Computed values

## α-cristobalite SiO2(101) with 4.9 Q³ silanols/nm², Hf atom (in C6H16HfN2; bonded to 2 N, and to 2 O of the surface) of the adsorbed product of the step O-Hf(NEtMe)3* + H → O-Hf(NEtMe)2* + HNEtMe (earlier: Hf(NEtMe)4 binds at O-H and loses NEtMe as HNEtMe), coverage 0.61 per nm²
PBEsol ΔSCF on r2SCAN+rVV10 geometries results
remark: its lab check passed, but had no case like this; its calibration, in a metal, may not carry over; the product may have lower forms; about the mean of a spin-split line; less sure for a transition metal in a compound
Hf 4f7/2 BE (vs. E_vac of the adsorbate-free surface, one-point calibration to experiment): 20.71 eV

## SiIOCH3 on Si-terminated NbSi2(10-12)
rev-vdW-DF2 results
remark: the surface itself rearranges; some starts fell apart, so it may be short-lived
Bader charge on the adsorbate (net): -0.40 e
adsorption-induced work function change at a coverage of one adsorbate per 1.53 nm²: -0.26 eV
ω_max of the adsorbate (harmonic): 3021 cm^-1